First-principles data

When a C vacancy in Sc2CF2 (P-3m1) (at the allowed chemical potentials that minimize its formation energy) is calculated with r²SCAN+rVV10 with HSE06 band edges (remark: further charges may be stable), the ΔHf (EF = E_VBM + Eg/2) is -0.77 eV.

We ran r²SCAN on a (111) slab of magnesium orthosilicate (Mg2SiO4) (Fd-3m) (terminated by half a plane of Mg, with 4 O beneath, from the bulk band edges) and found that its IP is 4.5 eV.

We ran DD-RSH-CAM on a Te vacancy in Zn3Te2Se (Cc) (Wyck. 4a, frac. coords. 0.39 0.25 0.64) (remark: further charges may be stable) and found that its transition level (0/+2) above Ev is 1.14 eV and its transition level (0/+2) below Ec is 1.58 eV.

We ran r²SCAN on a (10-10) slab of MnPtAl (P63/mmc) (PtAl-terminated, with PtAl beneath and, on the other side, terminated by 2 Mn, with PtAl beneath) and found that its γ_avg is 1.83 J m⁻² and its mean direction-averaged surface stress (tensile positive) is 1.7 N/m.

When Ba vacancy in BaY2Te4 (Pnma) is calculated with r²SCAN+rVV10 with HSE06 band edges (remark: further charges may be stable), the number of unpaired electrons (q = -1) is 1 and the number of unpaired electrons (q = -2) is 0.00.

We ran r²SCAN with HSE06 band edges on an In vacancy in InGaO3 (R-3) (remark: further charges may be stable) and found that its double donor level (+1/+2) above Ev is 1.26 eV, its double donor level (+1/+2) below Ec is 2.16 eV, its transition level (−2/+1) above Ev is 1.70 eV, its transition level (−2/+1) below Ec is 1.71 eV, its triple acceptor level (−3/−2) above Ev is 2.27 eV and its triple acceptor level (−3/−2) below Ec is 1.15 eV.

We ran r²SCAN on the (10-11) surface of Na2O2 (P-62m) (ending in half a plane of Na over Na and O) and found that its surface relaxation Δz of the outer Na atoms (relative to the slab center, outward positive) is -0.03 Å.

When O replacing Br in RbTi2Br9 (P2/c) (2f position, fractional coordinates 0.5, 0.46, 0.25, host decomposition products as atomic reservoirs) is calculated with r²SCAN+rVV10 with HSE06 band edges, the energy of formation for net charge +1 with the electron chemical potential at the VBM is 1.41 eV, the energy of formation for net charge 0 with the electron chemical potential at the VBM is 1.80 eV and the energy of formation for net charge -1 with the electron chemical potential at the VBM is 2.96 eV.

When a (100) slab of TiCuGe2 (P4/nmm) (TiCuGe2-terminated, with TiCuGe2 beneath) is calculated with r²SCAN, the average surface stress (fxx + fyy)/2 (positive in tension) is 1.5 N/m.

We ran r²SCAN on the (010) surface of AgCu2PS4 (Pmn21) (ending in 2 S over 2 Cu) and found that its surface relaxation Δz of the outer S atoms (relative to the slab center, outward positive) is 0.04 Å.

We ran r²SCAN+rVV10 on PbAc2Br8 (C2/m) and found that its distance to the convex hull is 57 meV atom⁻¹, its E_coh per atom is 4.03 eV per atom, its density is 5.75 g/cm³ and its ΔEf with SOC is -1.940 eV per atom.

When Zn at a substitutional site complexed with interstitial Cu in silicon (Si) is calculated with HSE06, the donor level (0/+1) above Ev is 0.06 eV, the donor ionization energy (0/+1) is 1.09 eV, the acceptor ionization energy (−1/0) is 0.36 eV and the acceptor level (−1/0) below Ec is 0.78 eV.

When a (001) slab of Ce2IrIn8 (P4/mmm) (CeIn-terminated, with 2 In beneath) is calculated with r²SCAN, the work function φ is 3.3 eV.

We ran r²SCAN with HSE06 band edges on Mg vacancy in MgB9N (R-3m) (remark: further charges may be stable) and found that its zero-phonon energy for electron capture at a centre of charge -1 is 1.31 eV, its relaxation energy for electron capture in charge state -1 is 0.17 eV, its mean phonon energy ħω for electron capture at q = -1 is 102 meV, its lower-bound estimate of the Huang–Rhys parameter S for electron trapping in charge state -1 is 1.7, its classical ΔEb for nonradiative electron capture at charge -1 is 1.88 eV and its peak photon energy emitted if electron capture by the -1 charge state is radiative is 1.13 eV.

When a dilute Cu impurity in ruthenium diboride (RuB2) (Pmmn) is calculated with r²SCAN (remark: it replaces Ru), the ΔH_sol at saturation is 1.85 eV and the solute relaxation volume is -1.5 Å³ per solute atom.

When Cl replacing O in Na2PdP2O7 (C2/c) (8f site at (0.19, 0.48, 0.39), most favorable growth conditions for the defect) is calculated with r²SCAN with HSE06 band edges (remark: further charges may be stable), the energy of formation for net charge +1 with the electron chemical potential at the VBM is 1.07 eV and the energy of formation for net charge 0 with the electron chemical potential at the VBM is 3.23 eV.